interstitial C at the coincidence interface of tetragonal WSi2(110) with Ti-terminated TiN(111), areal solute density 1/0.71 nm⁻², commensurate 4:9 surface cells, θ = 0.2°, ε(TiN) = 1.2%, 0.4% by PBEsol (remark: the same calculation in r2SCAN missed its lab check; an idealized interface, with no sites tried inside the TiN; the conductor would break within itself first) -> Rice-Wang change in the work of separation per solute atom (negative if embrittling) (solute on the WSi2 fracture surface) -0.66 eV